Simulation summary

* Hf2N2Se (P6_3/mmc, #194), +1.5% (0001) biaxial strain, out-of-plane dimension fixed: PET-OMat-S (machine-learned potential) (remark: without LO-TO splitting) top zone-centre optical mode 647 cm⁻¹
* zinc-blende ZnS (F-43m), -3% uniaxial strain along [001]: r2SCAN density 4.171 g/cm³, average distance from each atom to its closest neighbor 2.328 Å, smallest first-neighbour distance of zinc 2.328 Å, maximum distance from Zn to its first-shell neighbors 2.328 Å, avg. transverse strain εT 1.161 %; vs observed: unstrained ZnS (sphalerite, F-43m): density 4 g/cm³ (298 K)
* full-Heusler ScNi2Sn: PBEsol+DMFT calculated band gap 0.00 eV
* Bi2STeBr2 (P3m1, #156): optPBE-vdW ΔHf -0.68 eV/atom
* stannite Cu2HgSnTe4: PET-OMAD-S (machine-learned potential) V/N 29.7 Å³ per atom
* Hg4Sn3PbS4 (P3m1, #156): rev-vdW-DF2 (remark: doubtful: the gap is so narrow that the bands may be inverted) electron effective mass m* 0.22 mₑ
* AuAlS2 (C2/c, #15), +1.5% (001) biaxial strain: DD-r2SCANH calculated direct gap Eg,dir 2.333 eV
* zinc-blende BeS (F-43m), -1% biaxial strain in the (111) plane: optPBE-vdW calculated direct gap Eg,dir 5.569 eV